Simulation summary

DFT-HSE06 gives an Al atom (bonded to 3 O at 1.76 to 1.80 Å and 1 Al at 2.72 Å; 1.6 Å from the defect's centre; 3.1 Å into the amorphous Al2O3 from the interface) at an O vacancy (charge 0; 3.1 Å into the amorphous Al2O3 from the interface) in a stack of amorphous HfO₂/amorphous Al₂O₃ heterostructure (remark: one small model of the interface) an aluminum partial atomic charge (IAO scheme, ground state) of 1.11 e.
PBEsol ΔSCF on r2SCAN+rVV10 geometries gives a surface O atom (bonded to O and 3 La; 1.4 Å below the adsorbate-free surface's top heavy atom) beside reacted F2 (split into 2 × F (on La)) on clean hexagonal La₂O₃(0001) (adsorption density 0.83 nm⁻²) (remark: its lab check passed, but had no case like this; other products may be lower; a little less sure, as it converged slowly) a BE(O 1s) relative to E_vac of the surface prior to adsorption (single-line experimental calibration) of 536.39 eV.
r2SCAN with HSE06 band edges gives substitutional W on the Mg site in ordered Mg₀.₅Zn₀.₅O in #26 (ordered alloy) (remark: an unsure finite-size correction) a ZPL of the conduction-band-to-defect transition (initial charge state +3) of 1.98 eV, a relaxation energy for electron capture in charge state +3 of 0.99 eV, a mean phonon energy Eph for capture of an electron by the +3 charge state of 62 meV, a lower-bound estimate of the Huang–Rhys parameter S for electron trapping in charge state +3 of 15.9, a classical activation energy for non-radiative electron capture by a centre of charge +3 of 0.25 eV and a spectral width of the emission at room temperature (e⁻ capture, initial q = +3) of 0.64 eV.
r2SCAN ΔSCF on r2SCAN+rVV10 geometries predicts that an O atom (in C3H9O3Ti; bonded to C and Ti; one of 2 alike) of the adsorbed product of the step O-H* + Ti(OMe)4 → O-Ti(OMe)3* + MeOH on hydroxylated anatase TiO2(001), with 4.7 terminal OH per nm² (coverage 0.78 per nm²) (remark: not checked against measurements; the real surface's full reconstruction is left out; the product may have lower forms) has a core-level O 1s binding-energy shift (relative to O bonded to C and Ti in gaseous Ti(OMe)4) of 0.14 eV, an initial-state part of the O 1s shift (relative to O bonded to C and Ti in gaseous Ti(OMe)4) of 1.40 eV and a final-state (screening) part of the O 1s shift (relative to O bonded to C and Ti in gaseous Ti(OMe)4) of -1.26 eV.
HSE06 on r2SCAN geometries predicts that an O atom (bonded to 1 In and 2 Ga; 3.04 Å from the defect) at interstitial H (charge +1; as a hydroxyl; nearest metals Ga at 2.4 Å, In at 2.6 Å, In at 2.7 Å, In at 3.4 Å and In at 3.6 Å) in a-InGaO (In:Ga = 3:1) (remark: such values missed their lab check; a learned potential made the glass) has a C_Q(¹⁷O) of 4.89 MHz.
DFT-HSE06 predicts that substitutional W on the In site paired with substitutional Li on the Zn site in InGaZnO₄ in #10 (Ga and Zn ordered in rows, charge 0, spin 1, on the In site with 6 O at a mean 2.19 Å, about C1 symmetry, nucleus: In with 6 O at 2.14 to 2.23 Å, 3.33 Å from the atom with the most spin, mean of 2 alike) (remark: sensitive to the k-mesh) has a quadrupolar coupling constant CQ of ¹¹⁵In of 155 MHz, an electric field gradient asymmetry parameter of 0.61, a site spin magnetisation (Voronoi-cell integration) of 0.017 electrons, a net s-electron spin within the atom's projector augmented-wave sphere of 0.016 electrons, a site-projected net spin of p character (PAW sphere) of 0.004 electrons and a d-projected spin magnetization within the atom's PAW sphere of 0.001 electrons.
PBEsol on HSE06 geometries predicts that substitutional Si on the Hf site paired with substitutional Sc on the Hf site in monoclinic HfO₂ (charge 0, spin 1/2, about C1 symmetry, nucleus: Si with 5 O at 1.67 to 1.84 Å, part of the defect, 1.73 Å from the atom with the most spin) (remark: a lower, rearranged state exists) has a site spin magnetisation (Voronoi-cell integration) of -0.002 electrons.
rev-vdW-DF2 with HSE06 band edges predicts that substitutional Ba on the Sb site in BiSbTe₃ in #10 (ordered structure, atoms exchanged with the bulk elements) (remark: an unsure finite-size correction; not checked against measurements) has a formation energy ΔEf with the Fermi level at the center of the bandgap of -2.70 eV and a preferred defect charge q with the electron chemical potential at mid-gap of -1 e.
DD-PBE0 + transition-state theory with r2SCAN prefactors gives H interstitial in amorphous In-Y-O (In:Y = 5:1) (averaged over sites) (remark: a learned potential made the glass; not checked against measurements; leaves out hops that are too fast for the theory, which lowers the mean) a log₁₀ Γ (Γ in s⁻¹), minimum-barrier O-to-O proton hop, charge +1, T = 400 °C of 8.1.
DFT-r2SCAN gives an O atom (bonded to 1 In and 2 Ga at 1.84 to 2.21 Å) in a-InGaZnO (In:Ga:Zn = 2:3:1) (melt-quench model no. 7, without defects) (remark: such values missed their lab check; a learned potential made the glass) a C_Q(¹⁷O) of -2.87 MHz and a quadrupolar asymmetry parameter ηQ of 0.83.
transition-state theory with Eckart tunneling on ωB97M-V//ωB97X-D3(BJ) predicts that the gas-phase abstraction RhCl3 + GeH3 → RhCl2 + GeH3Cl (remark: not checked against measurements; in ωB97M-V at 300 °C it's limited by collisions, so only an upper bound; a ground state's spin is unsure; needs a change of spin, so may be far slower; overstated, as the saddle lies below the reactants) has a log10 of the reaction probability per collision (100 °C, doublet path, high-pressure limit) of 0.0, a log10 of the reaction probability per collision (200 °C, doublet path, high-pressure limit) of 0.0, a log10 of the reaction probability per collision (300 °C, doublet path, high-pressure limit) of 0.0 and a log10 of the reaction probability per collision (400 °C, doublet path, high-pressure limit) of 0.0.
r2SCAN molecular dynamics predicts that one impact of a neutral 25 eV Ar atom on one-layer-thick 2D WSe₂ (0 K slab, normal-incidence trajectory whose line lies 1.12 Å from Se at the top and 1.16 Å from W 1.7 Å under the top) (remark: one trajectory, not a mean) has an Ar projectile depth at deepest penetration (from the topmost host atom, positive downward) of -0.55 Å, a smallest projectile–Se internuclear distance during the collision of 1.74 Å, a smallest projectile–W internuclear distance during the collision of 2.54 Å, a maximum E_recoil over all Se atoms of the slab of 5.79 eV and a maximum E_recoil over all W atoms of the slab of 4.22 eV.